Computed values

Crystal, Case, Method, Remark, Activation barrier from the separately adsorbed reactants [eV]
reaction Si2H6* + Cl* → SiH3SiH2* + HCl* on Si-terminated ZrSi2(021) (axes c < a < b), -, r²SCAN+rVV10//rev-vdW-DF2, the same calculation in rev-vdW-DF2 missed its lab check; a pose with a barely broken bond is lower, 1.61
CH3CH* + O* -> CH3C* + OH* on Mo (321), -, r²SCAN+rVV10//rev-vdW-DF2, the same calculation in rev-vdW-DF2 missed its lab check, 1.10
CH3C(O)CC(CH3)O* + O* -> CH3C(O)CC(CH2)O* + OH* on Ir (211), -, rev-vdW-DF2, this method missed its lab check, 1.48
reaction Ru(acac)3* + H* → Ru(acac)2* + Hacac* on Ru(0001), "Hacac: acetylacetone (enol), acac: acetylacetonate", RPBE//rev-vdW-DF2, "an adsorbed state has a lower form, perhaps behind a barrier; only an estimate, as no saddle converged", 0.92
RhCl(CO)2* + Al* -> Rh(CO)2* + AlCl* on Rh (111), -, r²SCAN+rVV10//rev-vdW-DF2, "the same calculation in rev-vdW-DF2 missed its lab check; the saddle is only one stage's, and another may be higher; DFT didn't follow the whole path; the slab's lower magnetic state isn't used", 0.35
the reaction ZnCl* + H* → Zn* + HCl* on Cu(111), -, rev-vdW-DF2, this method missed its lab check, 1.44
the reaction H2* + O* → OH* + H* on Si-terminated hexagonal MoSi2(10-11), -, rev-vdW-DF2, this method missed its lab check, 0.74
reaction of adsorbed WCl5 with adsorbed BH2 to form adsorbed WCl4 and BH2Cl on W(110), -, r²SCAN+rVV10//rev-vdW-DF2, "the same calculation in rev-vdW-DF2 missed its lab check; only an estimate, as no saddle converged", 0.27
reaction TiI4* + SiH3* → TiI3* + SiH3I* on Si/Ti-terminated C54-TiSi2(131) (axes a < b < c), -, optB88-vdW//rev-vdW-DF2, the same calculation in rev-vdW-DF2 missed its lab check; the saddle has no imaginary mode on a rigid slab, 1.19
the reaction Rh(C2H4)2(Cp)* + H* → Rh(C2H4)2* + CpH* on Al/Rh-terminated RhAl(110), -, r²SCAN+rVV10//rev-vdW-DF2, "the same calculation in rev-vdW-DF2 missed its lab check; the path may rise further; only an estimate, as no saddle converged", 1.22
surface reaction Al(N(CH3)2)3(ads) + TiCl4(ads) → Al(N(CH3)2)3Cl(ads) + TiCl3(ads) on Al-terminated γ-TiAl(110), -, rev-vdW-DF2, this method missed its lab check, 1.07
conversion of adsorbed TaF5 and adsorbed AlCl2 into adsorbed TaF4 and adsorbed AlCl2F on Al-terminated Al3Ta(110), -, RPBE//rev-vdW-DF2, -, 0.12